Calculated properties

[PBEsol] Cd₃ZnS₃Se in P4/mmm, #123: optical reflectivity at a wavelength of 589 nm = 32.40 %, real part of the complex refractive index at 589 nm = 3.632, absorption index k at 589 nm = 0.188, real part of the complex refractive index at 193 nm = 1.317, absorption index k at 193 nm = 1.992
[r2SCAN] InB₂ in P6/mmm, #191: V/N = 11.8 Å^3/atom
[HSE06] Co₆CAs₂ in P3̄1m, #162, at 10 GPa: calculated band gap = 0.00 eV
[PBEsol] NiGe₃S₄ in Pmmm, #47: DOS within ~0.2 eV of E_F = 0.489 states/eV per atom, spin polarisation near the Fermi level = -1.22 %, maximum site-projected spin moment = 0.081 μ_B
[SevenNet-0 (machine-learned potential)] RuN₃O₃Cl in P6₃mc, #186 (remark: doubtful: it includes the strain energy of another functional's geometry): ΔE_f = -0.21 eV/atom
[HSEsol] CsCl-type RuGa, -1.5% biaxial strain in the (001) plane: DOS within ~0.2 eV of E_F = 0.516 states/eV per atom, average electron speed at the Fermi level = 8.404 10⁵ m/s
[PBEsol] HgBe2Zn2STe4 in P1: m_h* (harmonic average over directions) = 0.299 mₑ
[r2SCAN] Tl₆WO₁₂ in R3̄, #148, +2.25% shear strain between [11-20] and [0001]: mean distance to the closest neighbouring atom = 2.056 Å, d_min(O–first shell) = 1.926 Å, distance from O to its farthest first-shell neighbor = 2.415 Å